DFT results

[DFT (r2SCAN)] Sc13Ag2 in P-1: magnetic moment at the Ag site = 0.04 μ_B
[DFT (r2SCAN)] Pt2MnIn in I4/mmm: magnetic moment at the Pt site = 0.17 μ_B, magnetic moment at the Mn site = 4.12 μ_B
[DFT (r2SCAN)] U3Co3Sb4 in I-43d: magnetic moment at the U site = 2.01 μ_B, magnetic moment at the Co site = -1.30 μ_B, magnetic moment at the Sb site = -0.08 μ_B
[DFT (r2SCAN)] YHfSi in P4/nmm: magnetic moment at the Y site = -0.08 μ_B, magnetic moment at the Hf site = 0.15 μ_B
[r2SCAN+U] HgPuO4 in P2_1/c: magnetic moment at the Pu site = 1.88 μ_B
[r2SCAN+U] Fe2PaO4 in C2/m: magnetic moment at the Fe site = 3.14 μ_B, magnetic moment at the Pa site = -0.03 μ_B
[DFT (r2SCAN)] Li3Cr2PaSe6 in C2/m: magnetic moment at the Cr site = 3.47 μ_B, magnetic moment at the Pa site = 0.68 μ_B
[DFT (r2SCAN)] TaNiRuPd in Pmmm: magnetic moment at the Ta site = -0.07 μ_B, magnetic moment at the Ni site = 0.43 μ_B, magnetic moment at the Ru site = 0.23 μ_B, magnetic moment at the Pd site = 0.10 μ_B
[DFT (r2SCAN)] Ba12Au6Zn in Im-3: magnetic moment at the Zn site = 0.51 μ_B
[DFT (r2SCAN)] CmZr2F12 in C2/m: local magnetic moment on Cm = 5.82 μ_B
[DFT (r2SCAN)] Li2EuScF8 in I-4: magnetic moment at the Eu site = 5.89 μ_B
[DFT (r2SCAN)] Mo2Co3Ir3 in P-6m2: magnetic moment at the Co site = 1.51 μ_B, magnetic moment at the Ir site = 0.03 μ_B
[DFT (r2SCAN)] Fe2MnGa in I4/mmm: magnetic moment at the Fe site = 2.89 μ_B, magnetic moment at the Mn site = 3.51 μ_B, magnetic moment at the Ga site = -0.13 μ_B
[DFT (r2SCAN)] U2As in P2_1/m: magnetic moment at the As site = -0.06 μ_B
[DFT (r2SCAN)] NbPd5P in P4/mmm: magnetic moment at the Nb site = 0.19 μ_B
[DFT (r2SCAN)] Ti2MnCo3 in P6_3/mmc: magnetic moment at the Ti site = -0.84 μ_B, magnetic moment at the Mn site = 2.69 μ_B, magnetic moment at the Co site = 1.37 μ_B